* OSG (SiCOH) with two methyl groups per three Si atoms (modeled as Si27C18O45H54), reaction Si-CH3 + NH3 → Si-NH2 + CH4 of one molecule with one Si-CH3 bond, one bond chosen as representative, 1.84 Å long, coordination 3 O + 1 C at the attacked Si and 3 H + 1 Si at the leaving C, angles to the bond at that C 109°, 111°, 113°: r2SCAN+rVV10 (remark: this method missed its lab check on reaction energies; the glass is a bond-switching model) ΔE_rxn (vs. free molecule + empty glass, by-product removed to the gas phase, negative = favourable) -0.71 eV